DFT results

r2SCAN+rVV10 predicts that Ba3Sr2Sb3 (P63/mcm) has an elastic tensor component C11 of 72.1 GPa, an elastic tensor component C12 of 23.5 GPa, an elastic tensor component C13 of 11.8 GPa, an elastic tensor component C33 of 46.3 GPa and an elastic tensor component C44 of 15.9 GPa.

r2SCAN meta-GGA gives La₂Al₃Ge₂ (C2/m) an elastic tensor component C46 of -0.8 GPa.

r2SCAN meta-GGA predicts that La₄Hf₃O₁₂ (P1̄) has an elastic tensor component C44 of 69.8 GPa, an elastic tensor component C55 of 59.9 GPa, an elastic tensor component C66 of 71.5 GPa, an elastic tensor component C14 of -5.1 GPa, an elastic tensor component C15 of 6.4 GPa and an elastic tensor component C16 of -11.3 GPa.

r2SCAN+rVV10 predicts that La5AsS5 (C2/m) has an elastic tensor component C46 of -0.7 GPa.

r2SCAN meta-GGA gives Ti₅NbN₆ (C2/m) an elastic tensor component C46 of 40.2 GPa.

r2SCAN meta-GGA gives MgZn(SO₄)₂ (P2₁/c) an elastic tensor component C44 of 48.9 GPa, an elastic tensor component C55 of 36.1 GPa, an elastic tensor component C66 of 50.9 GPa, an elastic tensor component C15 of -12.3 GPa, an elastic tensor component C25 of -1.8 GPa and an elastic tensor component C35 of -11.4 GPa.

r2SCAN+U gives MgV₂O₄ (P1) an elastic tensor component C45 of -0.8 GPa, an elastic tensor component C46 of 0.2 GPa and an elastic tensor component C56 of 19.9 GPa.

r2SCAN meta-GGA gives BaMg₇Zn₅ (Imm2) an elastic tensor component C11 of 97.1 GPa, an elastic tensor component C12 of 22.1 GPa, an elastic tensor component C13 of 20.0 GPa, an elastic tensor component C22 of 99.0 GPa, an elastic tensor component C23 of 16.4 GPa and an elastic tensor component C33 of 106 GPa.

r2SCAN meta-GGA gives La₂NiRu₂ (Immm) an elastic tensor component C11 of 156 GPa, an elastic tensor component C12 of 94.1 GPa, an elastic tensor component C13 of 65.7 GPa, an elastic tensor component C22 of 209 GPa, an elastic tensor component C23 of 80.8 GPa and an elastic tensor component C33 of 126 GPa.

r2SCAN meta-GGA predicts that BaSi₂P₂ (P4₂mc) has an elastic tensor component C11 of 128 GPa, an elastic tensor component C12 of 20.8 GPa, an elastic tensor component C13 of 36.6 GPa, an elastic tensor component C33 of 116 GPa, an elastic tensor component C44 of 42.8 GPa and an elastic tensor component C66 of 30.9 GPa.

r2SCAN meta-GGA predicts that MnPt5 (P4/mmm) has an elastic tensor component C11 of 381 GPa, an elastic tensor component C12 of 140 GPa, an elastic tensor component C13 of 192 GPa, an elastic tensor component C33 of 315 GPa, an elastic tensor component C44 of 71.0 GPa and an elastic tensor component C66 of 45.3 GPa.

r2SCAN meta-GGA predicts that beta-calcium metaphosphate has an elastic tensor component C44 of 37.5 GPa, an elastic tensor component C55 of 31.5 GPa, an elastic tensor component C66 of 29.2 GPa, an elastic tensor component C15 of 1.4 GPa, an elastic tensor component C25 of -2.8 GPa and an elastic tensor component C35 of 0.1 GPa.

r2SCAN+rVV10 predicts that Y4Bi2Sb (I-42d) has an elastic tensor component C11 of 124 GPa, an elastic tensor component C12 of 35.7 GPa, an elastic tensor component C13 of 36.4 GPa, an elastic tensor component C33 of 123 GPa, an elastic tensor component C44 of 26.8 GPa and an elastic tensor component C66 of 27.2 GPa.

r2SCAN meta-GGA predicts that Zn₇(SO₄)₂(OH)₁₀ (P1̄) has an elastic tensor component C24 of 12.3 GPa, an elastic tensor component C25 of 5.1 GPa, an elastic tensor component C26 of 8.2 GPa, an elastic tensor component C34 of -8.2 GPa, an elastic tensor component C35 of 8.2 GPa and an elastic tensor component C36 of 3.8 GPa.

r2SCAN meta-GGA gives Sr2Ir2Al3 (C2/m) an elastic tensor component C46 of 6.3 GPa.

r2SCAN+rVV10 predicts that MnPtS₄ (C2/m) has an elastic tensor component C44 of 41.1 GPa, an elastic tensor component C55 of 25.2 GPa, an elastic tensor component C66 of 30.5 GPa, an elastic tensor component C15 of -12.6 GPa, an elastic tensor component C25 of -13.2 GPa and an elastic tensor component C35 of -36.7 GPa.

r2SCAN meta-GGA predicts that Ti₃CoC (Cmcm) has an elastic tensor component C11 of 316 GPa, an elastic tensor component C12 of 112 GPa, an elastic tensor component C13 of 96.1 GPa, an elastic tensor component C22 of 256 GPa, an elastic tensor component C23 of 115 GPa and an elastic tensor component C33 of 319 GPa.

r2SCAN+U+rVV10 gives NiCo2O6 (C2/m) an elastic tensor component C46 of 59.2 GPa.

r2SCAN meta-GGA gives dilead oxycarbonate (P2₁2₁2₁) an elastic tensor component C44 of 14.4 GPa, an elastic tensor component C55 of 18.7 GPa and an elastic tensor component C66 of 13.8 GPa.

r2SCAN meta-GGA predicts that NbRhSb (F4̄3m) has an elastic tensor component C11 of 224 GPa, an elastic tensor component C12 of 134 GPa and an elastic tensor component C44 of 46.8 GPa.

r2SCAN meta-GGA predicts that orthorhombic CaHfO3 (Pnma) has an elastic tensor component C11 of 325 GPa, an elastic tensor component C12 of 91.4 GPa, an elastic tensor component C13 of 124 GPa, an elastic tensor component C22 of 316 GPa, an elastic tensor component C23 of 89.8 GPa and an elastic tensor component C33 of 282 GPa.

r2SCAN meta-GGA predicts that Ba3GeO5 (P4/ncc) has an elastic tensor component C11 of 98.8 GPa, an elastic tensor component C12 of 25.8 GPa, an elastic tensor component C13 of 51.6 GPa, an elastic tensor component C33 of 120 GPa, an elastic tensor component C44 of 50.5 GPa and an elastic tensor component C66 of 33.3 GPa.

r2SCAN meta-GGA predicts that Sc5P2 (P-1) has an elastic tensor component C45 of 1.9 GPa, an elastic tensor component C46 of -2.7 GPa and an elastic tensor component C56 of 2.8 GPa.

r2SCAN meta-GGA gives Ba2IrPtAl4 (Amm2) an elastic tensor component C11 of 118 GPa, an elastic tensor component C12 of 50.0 GPa, an elastic tensor component C13 of 39.1 GPa, an elastic tensor component C22 of 153 GPa, an elastic tensor component C23 of 28.7 GPa and an elastic tensor component C33 of 83.6 GPa.

r2SCAN meta-GGA gives BaPd₂AsP (I4/mmm) an elastic tensor component C11 of 141 GPa, an elastic tensor component C12 of 52.8 GPa, an elastic tensor component C13 of 42.8 GPa, an elastic tensor component C33 of 106 GPa, an elastic tensor component C44 of 46.4 GPa and an elastic tensor component C66 of 30.2 GPa.

r2SCAN+rVV10 gives C₁₅H₁₈N₂ (P1̄) an elastic tensor component C44 of 9.5 GPa, an elastic tensor component C55 of 4.9 GPa, an elastic tensor component C66 of 2.1 GPa, an elastic tensor component C14 of -0.5 GPa, an elastic tensor component C15 of -3.3 GPa and an elastic tensor component C16 of -1.9 GPa.

r2SCAN meta-GGA gives Ta₃Al₅ (Cmmm) an elastic tensor component C11 of 253 GPa, an elastic tensor component C12 of 83.9 GPa, an elastic tensor component C13 of 144 GPa, an elastic tensor component C22 of 228 GPa, an elastic tensor component C23 of 119 GPa and an elastic tensor component C33 of 199 GPa.

r2SCAN meta-GGA predicts that TaIr2Pd (P4/mmm) has an elastic tensor component C11 of 463 GPa, an elastic tensor component C12 of 215 GPa, an elastic tensor component C13 of 234 GPa, an elastic tensor component C33 of 466 GPa, an elastic tensor component C44 of 194 GPa and an elastic tensor component C66 of 188 GPa.

r2SCAN meta-GGA gives Sc₄PS₃ (Pm3̄m) an elastic tensor component C11 of 252 GPa, an elastic tensor component C12 of 33.9 GPa and an elastic tensor component C44 of 48.0 GPa.

r2SCAN+rVV10 predicts that PbSnS3 (Pnma) has an elastic tensor component C11 of 41.0 GPa, an elastic tensor component C12 of 24.1 GPa, an elastic tensor component C13 of 24.1 GPa, an elastic tensor component C22 of 102 GPa, an elastic tensor component C23 of 25.0 GPa and an elastic tensor component C33 of 60.3 GPa.

r2SCAN meta-GGA gives La₂ZnIn₂ (C2/m) an elastic tensor component C46 of -0.5 GPa.

r2SCAN+rVV10 predicts that C₆H₈BaN₆O₈ (P1̄) has an elastic tensor component C44 of 23.0 GPa, an elastic tensor component C55 of 14.3 GPa, an elastic tensor component C66 of 21.4 GPa, an elastic tensor component C14 of -4.3 GPa, an elastic tensor component C15 of 2.8 GPa and an elastic tensor component C16 of -8.4 GPa.